DFT results

wet-chemical oxidation of the Si-Si bond in the SiGe model cluster SiF3-Si(GeH3)3 by aqueous HO2⁻ (3 further explicit waters, etchant at 1 mol/L, a second alternative to the lowest path found, multistep oxidation) was studied in PBE0-D3(BJ)/SMD//B3LYP-D4 (remark: this method missed its lab check; rough, as a constrained structure stands in for a saddle), where its maximum Gibbs energy rise from the reactants or any minimum to a later transition state at 25 °C equals 70.7 kJ mol⁻¹.
Hf-O bond breaking by H3PO4(aq) in HfO2 modeled as a HfF3-OHf(OH)3 cluster (3 additional explicit H₂O, etchant at 1 mol L⁻¹, path starting with binding of the new group at the metal center) was studied in LC-ωPBE-D3(BJ)/SMD//B3LYP-D4 (remark: this method missed its lab check; the metal has fewer neighbors than in many solids, so may react far more easily than its film; the metal may hold too few waters; ωB97M-V's barriers on metals are below measured ones; forms with a further bridge, which can be much lower, were left out), where its maximum Gibbs energy rise from the reactants or any minimum to a later transition state at 25 °C equals 51.9 kJ mol⁻¹ and its base-10 logarithm of the per-bond Eyring rate in s⁻¹ at 25 °C and an etchant concentration of 1 mol L⁻¹ equals 3.7.
Within PBE0-D3(BJ)/SMD//B3LYP-D4, the aqueous cleavage of the Si-H bond of SiH2(SiH3)-H (a cluster model of silicon) by OH⁻ with N(CH3)4⁺ (3 further explicit waters, etchant at 1 mol/L, its parts already together, associative path) (remark: this method missed its lab check) is found to have a maximum Gibbs energy rise from the reactants or any minimum to a later transition state at 25 °C of 58.0 kJ mol⁻¹ and a decadic logarithm of the Eyring–Polanyi rate per bond in s⁻¹ at 25 °C with the pre-formed etchant complex at 1 mol dm⁻³ of 2.6.
Within ωB97M-V/C-PCM//B3LYP-D4, the aqueous cleavage of the Si-O bond of SiF3-OSiH3 (a cluster model of SiO2) by H3PO4 (4 further explicit waters, etchant at 1 mol/L, an alternative to the lowest path found, associative path) (remark: this method missed its lab check) is found to have a maximum Gibbs energy rise from the reactants or any minimum to a later transition state at 25 °C of 55.5 kJ mol⁻¹.
Within ωB97M-V/C-PCM//B3LYP-D4, Sc-N bond breaking by acid hydrolysis (H3O⁺, aqueous) in the ScF2(H2O)-NHSc(OH)2(H2O) cluster model of ScN (hydrolysis reaction, 3 additional explicit waters, etchant concentration 1 mol/L) (remark: this method missed its lab check; the metal has fewer neighbors than in many solids, so may react far more easily than its film; the metal may hold too few waters; ωB97M-V's barriers on metals are below measured ones; forms with a further bridge, which can be much lower, were left out) is found to have a maximum Gibbs energy rise from the reactants or any minimum to a later transition state at 25 °C of 62.9 kJ mol⁻¹ and a base-10 logarithm of the per-bond Eyring rate in s⁻¹ at 25 °C and an etchant concentration of 1 mol L⁻¹ of 1.8.
Within LC-ωPBE-D3(BJ)/SMD//B3LYP-D4, the aqueous cleavage of the Si-O bond of Si(CH3)(OH)2-OSiH3 (a cluster model of a low-k organosilicate) by H3PO4 (2 further explicit waters, etchant at 1 mol/L, associative path) (remark: this method missed its lab check) is found to have a maximum Gibbs energy rise from the reactants or any minimum to a later transition state at 25 °C of 74.2 kJ mol⁻¹ and a base-10 logarithm of the per-bond Eyring rate in s⁻¹ at 25 °C and an etchant concentration of 1 mol L⁻¹ of -0.2.
Ge-Si bond breaking by acid hydrolysis (H3O⁺, aqueous) in the Ge(SiH3)2(OH)-SiH3 cluster model of SiGe (adduct-free direct pathway, 1 M etchant, 3 added explicit waters) was studied in LC-ωPBE-D3(BJ)/SMD//B3LYP-D4 (remark: this method missed its lab check; probably too high, as the hydronium must stay beside the bond; ωB97M-V's barriers for Ge and SiGe are far above those from measured etch rates), where its maximum Gibbs energy rise from the reactants or any minimum to a later transition state at 25 °C equals 191.1 kJ mol⁻¹ and its base-10 logarithm of the per-bond Eyring rate in s⁻¹ at 25 °C and an etchant concentration of 1 mol L⁻¹ equals -20.7.
Within PBE0-D3(BJ)/SMD//B3LYP-D4, the aqueous cleavage of the Si-O bond of Si(OH)3-OSi(CH3)3 (a cluster model of a silylated oxide or low-k film) by H3PO4 (1 M etchant, 3 more waters treated explicitly, associative channel, distinct from the lowest-lying path found) (remark: this method missed its lab check) is found to have a maximum Gibbs energy rise from the reactants or any minimum to a later transition state at 25 °C of 73.3 kJ mol⁻¹.